Simulation summary

Crystal, Symmetry, System, Method, Remark, Result, measured
VNb2CN2, "Amm2, No. 38", -, hybrid DFT (HSE06), doubtful: it includes the strain energy of another functional's geometry, ΔE_f -0.89 eV per atom, -
Y2SiS, "R-3m, No. 166", -, hybrid DFT (HSE06), without LO-TO splitting, highest phonon wavenumber at q = 0 (without LO–TO splitting) 333 cm⁻¹, -
NaHf2N3, "P-3m1, No. 164", +0.5% biaxial strain in the (0001) plane, hybrid DFT (HSE06), -, volume per atom 12.7 Å^3/atom, -
paraelectric barium monoaluminate, -, "+3% uniaxial strain along [0001], other dimensions held", HSE06+BSE, -, refractive index at 589 nm including excitonic effects 1.790, unstrained BaAl2O4 (P63): refractive index 1.683 (at 589 nm)
TlHHfF6, P1, -, DFT (PBEsol), -, computed lowest direct band-gap energy E_dir 5.796 eV, -
Hf2TiGeO8, "Cmm2, No. 35", -, AM05, doubtful: it includes the strain energy of another functional's geometry, ΔE_f -2.83 eV per atom, -
MgZn4Se2Te3, "R3m, No. 160", -, TASK, -, hole effective mass (harmonic mean over directions) 0.352 m0, -
Mg3Ti2, "R-3m, No. 166", -, r²SCAN+SOC, -, electronic DOS in a window of about ±0.2 eV centered on the Fermi energy 0.653 states/eV per atom, -